## Cu3 Fe1 Zr4 (P4/mmm), Va_Cu× (site 1 of 2), 32-atom supercell
DFT-PBEsol results
remark: doubtful
net magnetic moment of the simulation cell (spin only): 1.612 Bohr magnetons

## Pt7 V1 (I4/mmm)
MEAM (force field) results
remark: without LO-TO splitting
top zone-centre optical mode: 282 cm-1

## Ag4 S2 Se3 Te1 (Cm)
DFT-r2SCAN results
average distance from Se to its 6 nearest neighbors: 2.781 angstrom
average distance from S to its 6 nearest neighbors: 2.727 angstrom

## Ag2 Ca1 Ge1 S4 (I222)
GW (G0W0 from HSE06) results
computed energy gap: 1.5 eV

## boron monoselenide (BSe), C_B in a sheet, on 1 of 32 sublattice sites
r²SCAN+D3(BJ)-ATM results
remark: doubtful: the moment doesn't fit the electron count, so bands are partly filled on this k-mesh
net magnetic moment of the simulation cell (spin only): 0.500 Bohr magnetons
highest spin moment of any atom: 0.093 Bohr magnetons

## Co1 Fe2 Mn1 (Pmm2), (1 1 0) surface plane, 7.9 Å slab
MEAM (force field) results
γ_surf: 2.1 J/m²

## FeCo5Ni2 (I4/mmm), (100) surface, 6.9 Å film
r²SCAN+rVV10 results
DOS within ~0.2 eV of E_F: 0.883 states/eV per atom
spin polarization ratio near the Fermi energy: -69.26 %
highest spin moment of any atom: 3.191 Bohr magnetons

## SrIn5 (F-43m), neutral Sr vacancy, 24-atom cell, In-rich
DFT-HSE06 results
remark: doubtful: it includes the strain energy of another functional's geometry
ΔE_f: 1.1 eV

## caesium auride oxide (Cs₃AuO) (P6₃/mmc), Va_O×, relative to the pure elements, supercell of 30 atoms
TM results
remark: doubtful: it includes the strain energy of another functional's geometry
ΔE_f: 3.4 eV

## Pb2 S2 Se1 Sn1 (P3̄m1), (101̄0) surface plane, 10.9 Å slab
SevenNet-l3i5 (machine-learned potential) results
γ_surf: 0.3 J/m²

## Al1 C1 Nb1 Zr1 (P6̄m2)
SevenNet-l3i5 (machine-learned potential) results
remark: without LO-TO splitting
top zone-centre optical mode: 536 cm-1

## B2 IrAl, Mn_Ir, on 1 of 16 sublattice sites
DFT-r2SCAN results
cell parameter a: 2.986 angstrom
mean dopant-site bond length (CN = 8): 2.513 angstrom
volumetric strain based on volume per atom: -0.894 %